stoiberite (Cu$_5$V$_2$O$_{10}$), (1 0 -1)-oriented surface, O termination above O, O, Cu, CuO and O / DFT (r2SCAN) / empty surface states below conduction bottom 0.25 eV / tensile surface stress averaged over directions 0.8 N/m
K1 Mg1 P1 (1 0 1) in P4/nmm, No. 129, K termination above Mg / DFT (r2SCAN) / empty surface states below conduction bottom 0.51 eV / tensile surface stress averaged over directions 0.8 N/m
C1 Cu1 O5 Sr2 (0 0 1) in I4/m, No. 87, a half layer of O termination above a half layer of O$_4$C$_4$, a half layer of O and Sr / DFT (r2SCAN) / empty surface states below conduction bottom 0.21 eV / tensile surface stress averaged over directions -1.3 N/m
SrCaNi(PO4)2 in P-1, (01-1) surface, ending in 2 O over O / r2SCAN+U / empty surface states below conduction bottom 0.10 eV / tensile surface stress averaged over directions 1.2 N/m